Simulation summary

At the HSE06@PBE level, the Ca3 S2 Se1 (11-20) surface in P-6m2, no. 187 (8.0 Å thick layer) shows a calculated direct band gap of 3.201 eV.

According to SevenNet-l3i5 (machine-learned potential), Co2 Fe3 Ni1 in P-3m1, no. 164 has an elastic constant C44 of 47.13 GPa, a ν_VRH of 0.255, an aggregate compressional wave velocity VP of 4.184 km/s, a vt (polycrystal) of 2.399 km/s and a Debye temperature from elastic constants of 356.9 K.

At the DFT (PBEsol) level, ordered CdTe0.25S0.75 in Pm-3m, no. 221 shows a mean density of states in a window of roughly ±0.4 eV centred on EF of 0.158 states/eV per atom.

At the r2SCAN meta-GGA level, a H_i⁰ center in rock-salt HfC (32-atom simulation cell, Hf-rich chemical potentials) shows a formation energy E_f of 0.84 eV.